| crystal | symmetry | case | functional | remark | result |
|---|---|---|---|---|---|
| In₂AlSb₃ | No. 156 | Cd-on-In substitution (site 4 of 4), sublattice concentration 1/12 | revTPSS | - | calculated gap between the highest occupied and lowest unoccupied levels 0.000 eV |
| ZrSnGeSiO₈ | No. 6 | N-on-O substitution (next to 2 Ge and 1 Sn), dopant: N, 12.5% | AM05 | - | calculated gap between the highest occupied and lowest unoccupied levels 0.538 eV |
| CdCr₂S₄ | No. 141 | Al-on-Cd substitution, sublattice concentration 1/4 | LDA | doubtful: the moment doesn't fit the electron count, so bands are partly filled on this k-mesh | calculated gap between the highest occupied and lowest unoccupied levels 0.000 eV |
| MoO₃-II | No. 11 | P-on-O substitution (site 2 of 3), sublattice concentration 1/24 | HSE | - | calculated gap between the highest occupied and lowest unoccupied levels 0.000 eV |
| In₃P₂As | No. 156 | neutral As monovacancy, 24-site supercell | HSE | - | calculated gap between the highest occupied and lowest unoccupied levels 0.000 eV |
| face-centered cubic Sr | - | substitutional La, dopant: La, 12.5% | HSE | doubtful: the moment doesn't fit the electron count, so bands are partly filled on this k-mesh | calculated gap between the highest occupied and lowest unoccupied levels 0.000 eV; total spin magnetic moment of the cell 1.5 μ_B; maximum local spin moment 0.698 μ_B |
| ordered GaAs₀.₄Sb₀.₆ | No. 8 | Si-on-Sb substitution (site 2 of 3), sublattice concentration 1/9 | PBE+rVV10L | - | calculated gap between the highest occupied and lowest unoccupied levels 0.000 eV |
| Ga₆P₂AsSb₃ | No. 6 | - | r²SCAN | - | calculated gap between the highest occupied and lowest unoccupied levels 0.035 eV |
| V2SiN2S2 | P-6m2 | under -2.4% of biaxial strain in the (0001) plane (on the ordered crystal's own axes) | r²SCAN | - | calculated gap between the highest occupied and lowest unoccupied levels 0.000 eV |
| ordered WS₀.₇₅Se₁.₂₅ | No. 156 | N-on-S substitution (site 2 of 3), sublattice concentration 1/9 | PBE+D3(BJ) | - | calculated gap between the highest occupied and lowest unoccupied levels 0.000 eV |
| ordered Cd₀.₅Zn₀.₅O | No. 160 | F-on-O substitution (next to 3 Cd and 1 Zn), sublattice concentration 1/14 | GGA-PBEsol | - | calculated gap between the highest occupied and lowest unoccupied levels 0.000 eV |
| rock salt PbSe | - | Bi-on-Pb substitution, dopant: Bi, 12.5% | LDA | - | calculated gap between the highest occupied and lowest unoccupied levels 0.000 eV |
| ordered Sn₀.₂Si₀.₃Ge₀.₅ | No. 8 | neutral Ge monovacancy (site 4 of 5), 30-site supercell | HSE | doubtful: the step to a band edge, which was taken from another method's bands, may not hold here | calculated gap between the highest occupied and lowest unoccupied levels 0.000 eV |
| ordered GaSb₀.₁₂₅As₀.₈₇₅ | No. 115 | large pair separation | RPBE | - | calculated gap between the highest occupied and lowest unoccupied levels 0.028 eV |
| Cs2SnI6 | Fm-3m | neutral Cs vacancy, 36-atom cell | GGA-PBEsol | doubtful: the moment doesn't fit the electron count, so bands are partly filled on this k-mesh | calculated gap between the highest occupied and lowest unoccupied levels 0.000 eV |
| ordered Sn₀.₂₅Ge₀.₁₂₅Si₀.₆₂₅ | No. 111 | neutral interstitial Si, 32-site supercell | GGA-PBEsol | - | calculated gap between the highest occupied and lowest unoccupied levels 0.000 eV |
| Se | No. 152 | substitutional P, doped at 1 in 27, biaxially strained by -0.8% in the (0001) plane | GGA-PBE | - | calculated gap between the highest occupied and lowest unoccupied levels 0.000 eV |
| In₃Ga₄As₃Sb₄ | No. 8 | - | GGA-PBE | - | calculated gap between the highest occupied and lowest unoccupied levels 0.000 eV |
| LaAlSi | No. 109 | neutral La-on-Al antisite, 30-site supercell | GGA-PBEsol | - | calculated gap between the highest occupied and lowest unoccupied levels 0.000 eV |
| GaSe | No. 187 | Ge-on-Ga substitution (site 1 of 2), sublattice concentration 1/16 | PBE+D3(BJ) | doubtful: the moment doesn't fit the electron count, so bands are partly filled on this k-mesh | calculated gap between the highest occupied and lowest unoccupied levels 0.000 eV |
| Ta₂NbN₃ | No. 155 | - | rSCAN | - | calculated gap between the highest occupied and lowest unoccupied levels 0.000 eV |
| beta-Ge₃N₄ | No. 176 | neutral Ge monovacancy, 28-site supercell | PBE+D3(BJ) | - | calculated gap between the highest occupied and lowest unoccupied levels 0.000 eV |
| AgCuGa₂Se₄ | No. 82 | - | GGA-PBEsol | - | calculated gap between the highest occupied and lowest unoccupied levels 0.081 eV |
| B₃BiAsSb | No. 156 | Se-on-As substitution, sublattice concentration 1/4 | PBEsol+D3(BJ) | - | calculated gap between the highest occupied and lowest unoccupied levels 0.000 eV |
| ReNCl₄ | No. 79 | - | HSE | - | calculated gap between the highest occupied and lowest unoccupied levels 1.759 eV |
| 4H-Ge | P63/mmc | In substituting for Ge (site 2 of 2), 12.5% In | GGA-PBE | - | calculated gap between the highest occupied and lowest unoccupied levels 0.000 eV |
| SnPb₃Te₄ | No. 160 | Bi-on-Sn substitution, sublattice concentration 1/4 | rev-vdW-DF2 | - | calculated gap between the highest occupied and lowest unoccupied levels 0.000 eV |
| Sn₃PtSe₈ | No. 164 | As-on-Se substitution (site 3 of 4), dopant: As, 12.5% | WC | - | calculated gap between the highest occupied and lowest unoccupied levels 0.000 eV |
| AlSb | F-43m | Pb substituting for Al, 25% Pb | RPBE | - | calculated gap between the highest occupied and lowest unoccupied levels 0.000 eV |
| RuNiSi2 | Pmn21 | Al substituting for Si (site 2 of 2), 25% Al | PW91 | - | calculated gap between the highest occupied and lowest unoccupied levels 0.000 eV |
| In₆GaAlN₈ | No. 156 | neutral In monovacancy (site 2 of 2), 32-site supercell | GGA-PBEsol | - | calculated gap between the highest occupied and lowest unoccupied levels 0.026 eV |
| wurtzite SiGe | P63mc | As substituting for Ge, 12.5% As | WC | - | calculated gap between the highest occupied and lowest unoccupied levels 0.000 eV |